Computed values

| Crystal | Case | Functional | Remark | Result |
|---|---|---|---|---|
| vacant O site near the boundary between non-crystalline SiO2 and non-crystalline InGaZnO4 (model 2) | 5.7 Å from interface 2 on the amorphous SiO2 side | TASK | one site in one model; a metastable level in HSE06; a lower state of another sort isn't counted; the same calculation in HSE06 missed its lab check | (+2/+1) charge transition level above the a-InGaZnO4 VBM 1.65 eV |
| N on O's site near the interface of amorphous Al2O3 on amorphous InGaZnO4 | 2.5 Å into the amorphous InGaZnO4 from interface 1 | HSE | one site in one model; the glass itself may hold the carrier; includes a wider rearrangement of the stack; this method missed its lab check | (+5/-1) charge transition level above the a-InGaZnO4 VBM 2.17 eV |